With rSCAN, we obtain for BaSrZr2O6 (Imm2) (uniaxial [100] strain of +2%) a computed smallest valence-to-conduction band gap at the same k-point of 4.017 eV.
With rVV10, we obtain for MgSiO3 (magnesium metasilicate) (Pbca) (sheared by +3% between the [010] and [001] axes) a computed smallest valence-to-conduction band gap at the same k-point of 4.701 eV. In the lab, unstrained MgSiO3 (enstatite, Pbca) shows a band gap of 8.8 eV (300 K, normal-incidence specular reflectance).
Calculations on CO2 (carbon dioxide) (P42/mnm) with DFT-r2SCAN yield a computed smallest valence-to-conduction band gap at the same k-point of 7.529 eV.
Calculations on CsRbH2Cl4 (I422) with DFT-HSE06 yield a computed smallest valence-to-conduction band gap at the same k-point of 6.604 eV.